Formula, Symmetry, System, Theory, IP [eV]
PbMn2Cl6, P-31m, "(11-20) surface, 9.7 Å film", LDA, 6.21
CdO4Rb2Zn2(110), C2/m, 13.1 Å thick film, N12-SX, 4.53
Mg2SeTe(11-20), R-3m, 6.0 Å thick film, LDA, 4.45
Cl5Cs2NbSe(100), I4mm, 14.6 Å thick film, MS2, 6.44
BaAg2GeS4, I222, "(001) surface, 8.0 Å film", HLE17, 6.77
BiFS, Pnma, "nanosheet, number of layers: 1", vdW-DF2, 6.30
CrIn2O8Te(010), Cmmm, 6.9 Å thick film, r²SCAN, 6.93
O3SrV(010), P21/m, 7.9 Å thick film, PBEsol, 2.85